Compound; Symmetry; System; Method; Remark; Result
Si(100)-(2×1) with coadsorbed OH and H (one pair per dimer, all OH along one edge of the dimer row); -; band of the Si-O stretch of OH bonded to Si (2 modes per cell) at the reacting site before the step O-H* + HfCl4 → O-HfCl3* + HCl, cell area 1.2 nm²; r²SCAN+rVV10; -; "intensity-weighted mean harmonic frequency 816 cm^-1; harmonic frequency of the deuterated isotopologue (D replacing H) 827 cm^-1"
a-SiO₂ terminated by OH at an areal density of 4.1 nm⁻²; -; "band of the O-H stretch of hydrogen-bonded OH bonded to Si (the higher in wavenumber of 2 such; one mode per cell) at the reacting site before the step O-H* + SiMe3(NMe2) → O-SiMe2(NMe2)* + CH4, cell area 1.5 nm²"; PBEsol; "such values missed their lab check in r2SCAN+rVV10; one small patch, and a learned potential made the glass"; ω_harm 3364 cm^-1
β-Si3N4; P63/m; C on N's site next to C on Si's site, charge -3, C1 symmetry, local vibrational mode: the 2nd highest of 2 found about its light atoms, in a phonon gap; HSE06 at r²SCAN's lattice; "its lab check passed, but had no case like this; further local modes may be missing; may lie within the host's longitudinal optical band"; harmonic vibrational wavenumber 767 cm^-1